{"compound": "MgSnF6", "space_group": "R-3", "method": "r2SCAN", "formation energy per atom [eV per atom]": -3.17}
{"compound": "In2AlN3", "space_group": "P63mc", "system": "neutral N vacancy (next to 3 Al and 1 In), 48-atom cell, from the pure elements", "method": "PBEsol", "ΔEf [eV]": 3.38}
{"compound": "melilite-type Sr₂CuSi₂O₇", "system": "Li-for-Cu substitution (LiCu), 1 in 4", "method": "PET-OMat-S (machine-learned potential)", "ΔE_sub [eV]": -2.47}
{"compound": "NiRhF₆ (nickel rhodium fluoride)", "space_group": "#148", "system": "O-for-F substitution (OF), 4.17% O", "method": "HSE06", "remark": "doubtful: the run may have ended in a false, metastable or unconverged electronic or spin state", "calculated width of the largest electronic gap close to EF [eV]": 2.176, "calculated HOMO-LUMO gap [eV]": 2.176}
{"compound": "In2GaP2Sb", "space_group": "I-4m2", "method": "PET-MAD-S 1.6+D3(BJ) (machine-learned potential)", "remark": "without LO-TO splitting", "highest phonon wavenumber at q = 0 (without LO–TO splitting) [cm^-1]": 331}
{"compound": "NaSnGaF6", "space_group": "P312", "system": "neutral F interstitial, 27-atom cell, from the pure elements", "method": "WC", "remark": "doubtful: it includes the strain energy of another functional's geometry", "ΔEf [eV]": -0.81}
{"compound": "MgSc₂B₆ (magnesium scandium boride)", "system": "(10-10) film, about 14 Å thick ({11-20} on the underlying hexagonal axes)", "method": "r2SCAN", "electronic density of states near the Fermi level (within about 0.2 eV) [states/eV per atom]": 0.206}
{"compound": "CuSnSbSe₃", "space_group": "#11", "method": "PBEsol", "calculated band gap [eV]": 0.28}
{"compound": "BaAs3", "space_group": "P21/c", "system": "(010) surface, 15.7 Å film", "method": "r2SCAN", "calculated band gap [eV]": 0.00}
{"compound": "(311)-oriented Cu3Au-type Pt₃Sn surface", "system": "4.8 Å film", "method": "HSE06", "remark": "doubtful: it includes the strain energy of another functional's geometry", "γ_surf [J/m^2]": 1.61}
{"compound": "SrPtPd2As", "space_group": "C2/m", "system": "Mg substituting for Sr, 1 in 6", "method": "PBEsol", "ΔE_sub [eV]": 1.46}
{"compound": "GdPt2Si2", "space_group": "P4/nmm", "system": "Co substituting for Pt (5-fold site), 25% Co", "method": "HSE06", "highest spin magnetic moment among all atomic sites [μ_B]": 7.124}